DFT results

## Al2 Ca2 Gd4 K1 Na1 O16 Ti2 in Cmm2
DFT-r2SCAN results
volume: 12.3 Å³/atom

## Ba2 O7 Ta2 in Cmcm
DFT-r2SCAN results
formation energy: -3.30 eV/atom

## Cu9 Ga1 Mg2 Sn4 Te16 in P2
r2SCAN+rVV10 results
volume: 28.8 Å³/atom

## F6 Ga1 Li1 Pb1 in P-31c
DFT-r2SCAN results
shear modulus: 26 GPa
Young's modulus: 69 GPa

## Al3 Ru2 in I4/mmm
DFT-r2SCAN results
magnetic moment: 0.00 μB/atom

## Al1 Mg6 Sb1 Te7 Zn1 in Pmn21
DFT-HSE06 results
complexity factor of the holes in HSE06: 1.1
hole mass in HSE06, in the lightest direction: 0.29 mₑ
assured complexity factor of the holes in HSE06: 1.1
assured density-of-states mass of the holes in HSE06: 0.56 mₑ

## O4 Rh1 V1 in P21
r2SCAN+U results
volume: 10.1 Å³/atom

## Li3 Se4 V1 in I-42m
DFT-r2SCAN results
magnetic moment: 0.00 μB/atom

## Pt10Au3Zn3 in C2/m, (001) surface
RPBE results
adsorption energy of H by RPBE: -0.16 eV
adsorption energy of S by RPBE: -0.22 eV
adsorption energy of H less that of S by RPBE: 0.06 eV

## W in Pm-3n, nonmagnetic calculation
DFT-r2SCAN results
density: 18.92 g/cm³
cohesive energy: 7.86 eV/atom
states at Fermi level: 0.302 per eV per atom
experimental value: W (Im-3m): cohesive energy = 203 kcal/mol (298 K); W (β (A15, Cr3Si type), Pm-3n): density = 19.1 g/cm³ (pycnometric)

## O5 Sn1 Sr3 in Imma
DFT-r2SCAN results
formation energy: -2.68 eV/atom

## Co1 Se1 Y2 in Cmcm
DFT-r2SCAN results
magnetic moment: 0.00 μB/atom

## As3 Cd2 Sr2 in C2/m
HSE06 with spin-orbit coupling results
excess of the least direct gap over the band gap by HSE06 with spin-orbit coupling: 0.05 eV
narrowing of HSE06's band gap by spin-orbit coupling: 0.02 eV

## KNbO2 in P63/mmc, face: (0 0 1)
r2SCAN+rVV10 results
mean surface energy of the equilibrium shape: 1.06 J/m²
share of the equilibrium shape on its main form of face: 50 %
flatness of the equilibrium shape: 1.72
elongation of the equilibrium shape: 1
sphericity of the equilibrium shape: 0.85
formation energy of a 5 nm particle: -2.277 eV per atom

## As8 Sc7 Zr1 in Fm-3m
DFT-r2SCAN results
volume: 20.4 Å³/atom

## TlInS2 in R-3m
DFT-r2SCAN results
density: 6.56 g/cm³
energy above competing phases: -18 meV/atom
cohesive energy: 3.30 eV/atom

## WO2 in P42/mnm, (221) surface
r2SCAN+U results
surface energy: 1.73 J/m2

## Ag3 Cs6 Sb1 Ta2 Te12 in C2/c
r2SCAN+rVV10 results
shear modulus: 6 GPa
Young's modulus: 16 GPa

## O3 Sr4 in Pm-3m
r2SCAN+rVV10 results
magnetic moment: 0.00 μB/atom

## Ag1 Al3 As1 P1 S2 in Pmc21
DFT-r2SCAN results
formation energy: -0.78 eV/atom

## Ag5 Bi1 Cs12 Li1 Ta5 Te24 in F222
DFT-r2SCAN results
bulk modulus: 12 GPa

## 2H-VTe2
r2SCAN+rVV10 results
density: 6.52 g/cm³
energy above competing phases: 139 meV/atom
cohesive energy: 3.72 eV/atom
states at Fermi level: 0.24 per eV per atom

## Ta1 W3 in C2/m
DFT-PBEsol results
density: 18.90 g/cm³
energy above competing phases: 1 meV/atom
states at Fermi level: 0.36 per eV per atom

## Ga1 O18 Si7 V1 in P1
r2SCAN+rVV10 results
density: 2.92 g/cm³
energy above competing phases: 27 meV/atom
cohesive energy: 6.32 eV/atom